DFT results

Crystal	Symmetry	System	Theory	Remark	Result
CaAgRhH6	F-43m	neutral H vacancy, 72-atom cell, from the pure elements	HSE06	doubtful: it includes the strain energy of another functional's geometry	formation enthalpy 1.16 eV
HfTa4Si3	I4/mcm	(101) surface, 11.3 Å film	HISS	-	calculated band-gap energy 0.00 eV
AuSn (100)	Pnma	4.3 Å film	r2SCAN+rVV10	-	γ_surf 0.81 J/m²
AlB4N4As	I-4m2	neutral As vacancy, 50-atom cell	HSE06	-	calculated max. energy gap near E_F 2.127 eV; calculated energy gap between occupied and unoccupied states 0.000 eV
Mg2Cd3STe4 (010)	Cm	9.0 Å film	HSE06	-	calculated lowest direct bandgap 2.661 eV
CaY2As2 (100)	P4/mbm	3.9 Å film	PET-OMAD-S (machine-learned potential)	-	γ_surf 1.26 J/m²
NbMo3	Immm	-	PBEsol	-	near-Fermi-level density of states (DOS, window half-width ≈ 0.4 eV) 0.529 states/eV per atom
BaAu6Ge	R-3m	(10-10) surface, 9.8 Å film	WC	-	near-Fermi-level density of states (DOS, window half-width ≈ 0.2 eV) 0.274 states/eV per atom